MACE-MPA-0 (machine-learned potential) run on PtPdSi in P4/nmm, neutral vacant palladium site, 24-atom cell, from the pure elements finished: E_f = 1.48 eV
r²SCAN run on LaAg₉Zn₃ in P-1, magnesium substituting for silver (10-fold site), 1 in 18 finished: N(E) within ~0.4 eV of EF = 0.389 states/eV per atom
EAM (force field) run on ZrTiCoPd in P4mm (remark: doubtful: it relaxed to a cell whose proportions differ from the given one's by over 8%) finished: lowest zone-center optical phonon frequency (negative if imaginary) = 128.2 cm-1
HSE06 run on Au₁₃Cu₂ in P-1, zinc substituting for gold (site 6 of 7), 1 in 26 finished: N(E) within ~0.4 eV of EF = 0.224 states/eV per atom